{"formula": "wurtzite AlN(0001) thin film sandwiched between RuAl(110) electrodes under short-circuit conditions", "case": "8 cation planes thick, CsCl-type RuAl strained to fit the film, abrupt single-domain model, polarized from bottom to top, with one N moved from the film's outermost layer into the electrode at the bottom interface, one per 83 Å², neutral cell, planes counted from the interface that the polarization points away from", "xc": "r2SCAN+rVV10", "remark": "not checked against measurements; the electrode is strained by up to 6.2%", "out-of-plane polar displacement of cations relative to anions in cation layer 7 [Å]": 0.59, "out-of-plane polar displacement of cations relative to anions in cation layer 8 [Å]": 0.63}
{"formula": "shorted capacitor of tetragonal (P4mm) BaTiO3 (001) on SrO-ended SrRuO3(001) and under Pt(001)", "case": "17 cation planes thick, ending in TiO2, cubic perovskite SrRuO3 and fcc Pt strained to fit the film, abrupt single-domain model, polarized away from the top interface, reached by spontaneous reversal from the opposite polarity, planes counted from the interface that the polarization points away from", "xc": "r2SCAN+rVV10", "remark": "not checked against measurements", "out-of-plane polar displacement of cations relative to anions in cation layer 7 [Å]": 0.13, "out-of-plane polar displacement of cations relative to anions in cation layer 8 [Å]": 0.11, "out-of-plane polar displacement of cations relative to anions in cation layer 9 [Å]": 0.13, "out-of-plane polar displacement of cations relative to anions in cation layer 10 [Å]": 0.11, "out-of-plane polar displacement of cations relative to anions in cation layer 11 [Å]": 0.13, "out-of-plane polar displacement of cations relative to anions in cation layer 12 [Å]": 0.11}
{"formula": "short-circuited Mo(110)/wurtzite Al0.67Sc0.33N(0001)/Mo(110) capacitor", "case": "8 cation planes thick, ordered alloy with zigzag chains of the rarer cation, bcc Mo strained to fit the film, abrupt single-domain model, polarized from bottom to top, with one N moved from the film's outermost layer into the electrode at the top interface, one per 83 Å², neutral cell, planes counted from the interface that the polarization points away from", "xc": "r2SCAN+rVV10", "remark": "not checked against measurements", "out-of-plane polar displacement of cations relative to anions in cation layer 7 [Å]": 0.51, "out-of-plane polar displacement of cations relative to anions in cation layer 8 [Å]": 0.60}